{"compound": "B₇P₂N₃Sb₂", "space_group": "R3m", "method": "HSE06", "density of states within about 0.4 eV of the Fermi level [states/eV per atom]": 0.093}
{"compound": "YSi2TaO8", "space_group": "I-4m2", "method": "MACE-MPA-0 (machine-learned potential)", "shear modulus (Hill average) [GPa]": 85.98, "Young's modulus (Hill average) [GPa]": 224.8, "elastic constant C11 [GPa]": 352.9, "elastic constant C12 [GPa]": 68.91, "elastic constant C13 [GPa]": 122.8, "elastic constant C33 [GPa]": 438.3}
{"compound": "AgScO", "space_group": "P4/nmm", "method": "HSE06", "density of states within about 0.2 eV of the Fermi level [states/eV per atom]": 0.175}
{"compound": "YGeS", "space_group": "P4/nmm", "method": "rev-vdW-DF2", "formation energy [eV per atom]": -1.53}
{"compound": "TaMoW2", "space_group": "Fm-3m", "system": "on the lattice of TaNbW2", "method": "r²SCAN", "mean distance to the nearest neighbour [Å]": 2.794, "mean distance from the Mo site to its 8 nearest neighbours [Å]": 2.794}
{"compound": "Sn₄Se₇S", "space_group": "R3m", "method": "r²SCAN", "remark": "doubtful", "hole mass (harmonic mean over directions) [m_e]": 0.680}
{"compound": "Al₂PtRh", "space_group": "Cmmm", "method": "N12", "density of states within about 0.2 eV of the Fermi level [states/eV per atom]": 0.326, "mean Fermi velocity [10⁵ m/s]": 7.139}
{"compound": "CuRuHfSi₂", "space_group": "I-4m2", "system": "biaxially strained by +2.25% in the (001) plane", "method": "HISS", "remark": "without LO-TO splitting", "highest zone-center phonon frequency [cm⁻¹]": 545}
{"compound": "Cu₂PtNi", "space_group": "C2/m", "method": "HSE06", "density of states within about 0.4 eV of the Fermi level [states/eV per atom]": 0.246, "spin polarisation near the Fermi level [%]": 3.80, "largest spin moment on one atom [μB]": 1.205}
{"compound": "Nb6VAl", "space_group": "Pm-3", "method": "r²SCAN", "formation energy [eV per atom]": -0.12}
{"compound": "Pt₇Te", "space_group": "Fm-3m", "method": "LDA", "density of states within about 0.2 eV of the Fermi level [states/eV per atom]": 1.392}
{"compound": "Y2ZnAl", "space_group": "P4/mmm", "method": "WC", "remark": "doubtful: it includes the strain energy of another functional's geometry", "energy relative to the Fm-3m structure [meV/atom]": -5.04}
{"compound": "MgZrIrAl", "space_group": "F-43m", "system": "on the lattice of MgZrIrIn", "method": "TM", "calculated smallest direct gap [eV]": 1.328}
{"compound": "ZnMg₃Te₄", "space_group": "R-3m", "method": "WC", "density of states within about 0.2 eV of the Fermi level [states/eV per atom]": 0.221}
{"compound": "NbTaLi₂O₆", "space_group": "Amm2", "system": "under biaxial strain of +1% in the (001) plane, other dimensions fixed", "method": "HSE06+BSE", "binding energy of the lowest direct exciton [eV]": 1.656, "energy of the lowest bright exciton [eV]": 3.794, "refractive index at 589 nm with excitons": 1.952}
{"compound": "Cu₅Ag", "space_group": "P4/mmm", "system": "at 10 GPa", "method": "r²SCAN+D3(BJ)", "volume [Å³ per atom]": 11.6}